First-principles data

r2SCAN predicts that La2WN3 (Immm) has a cell volume per atom of 15.9 Å3/atom.